{"formula": "CuAl7", "sg": "Pmmm", "case": "neutral B interstitial, 32-atom cell", "xc": "PBEsol", "remark": "doubtful", "D(E) averaged from about 0.4 eV below to about 0.4 eV above E_F [states/eV per atom]": 0.361}
{"formula": "GaAlO3", "sg": "#148", "case": "neutral gallium vacancy, 40-atom simulation cell, with respect to the elemental phases", "xc": "PBE", "remark": "doubtful: it includes the strain energy of another functional's geometry", "defect formation energy [eV]": 8.9}
{"formula": "Bi6TeS5Se3", "case": "atomically thin sheet", "xc": "r2SCAN+D3(BJ)", "remark": "doubtful: it includes the strain energy of another functional's geometry", "heat of formation [eV/atom]": -0.4}
{"formula": "stannite-type Cu2ZnGeTe4", "case": "cadmium-on-copper substitution, site fraction 1/8", "xc": "PBEsol", "calculated electronic gap between occupied and empty levels [eV]": 0.000}
{"formula": "TiPdSi2 (010) surface", "sg": "#11", "case": "film thickness 7.0 Å", "xc": "PBEsol", "surface energy γ [J/m2]": 1.6}
{"formula": "CdHgS2 (11-20) surface", "sg": "#156", "case": "film thickness 8.4 Å", "xc": "LDA", "conduction band minimum below the vacuum level [eV]": 4.7}
{"formula": "MoSi", "sg": "#198", "xc": "WC", "D(E) averaged from about 0.4 eV below to about 0.4 eV above E_F [states/eV per atom]": 0.653}
{"formula": "MgTiO3", "case": "arsenic-on-oxygen substitution in a sheet, site fraction 1/18", "xc": "r2SCAN", "remark": "doubtful", "ionisation energy [eV]": 4.4}
{"formula": "RbBSe3", "sg": "P21/c", "case": "(001) surface, 8.9 Å film", "xc": "PBEsol", "conduction band minimum below the vacuum level [eV]": 3.0}
{"formula": "Nb2S3Se", "sg": "P3m1", "xc": "PBE+D3(BJ)", "unit-cell edge length a [Å]": 3.333, "length of lattice vector c [Å]": 12.07}
{"formula": "ZnO", "sg": "#44", "case": "biaxially strained by -4.5% in the (110) plane", "experiment": "unstrained ZnO (P63mc): band gap = 3.2 eV (300 K)", "xc": "PBE0@PBE", "calculated largest eigenvalue gap in the neighborhood of the Fermi level [eV]": 3.174, "calculated electronic gap between occupied and empty levels [eV]": 3.174}
{"formula": "rutile GeO2", "sg": "#136", "case": "nitrogen-on-oxygen substitution, site fraction 1/16", "xc": "SCAN", "total spin moment m_s of the cell [μB]": 1, "largest local magnetic moment (spin contribution) [μB]": 0.638}